Simulation summary

Task: estimate the r2SCAN result for a (100)-oriented film of InNSr (≈10-Å-thick layer with the outermost In substituted by Li, indices in the ordered crystal's lattice basis).
Answer: electron work function 2.38 eV